Crystal; Space group; Theory; ρ [g/cc]; Decomposition energy (negative if stable) [meV atom⁻¹]; Cohesive energy of the solid [eV per atom]
Bi1 Na1 S4 Sn1; #13; r²SCAN; 4.47; 32; 3.31